Compound	System	Method	Remark	F_projectile [eV/Å]	rNN(projectile–Si) [Å]	Projectile kinetic energy [eV]
restructured model of amorphous Si3N4 containing NH2 and NH	one impact of a neutral 25 eV H atom, 0 K slab, normal-incidence trajectory whose line lies 1.12 Å from N 4.2 Å under the top and 0.41 Å from Si 5.2 Å under the top, taken at the projectile's force maximum	r²SCAN molecular dynamics	one trajectory, not a mean; a learned potential made the glass	70.4	0.78	6.47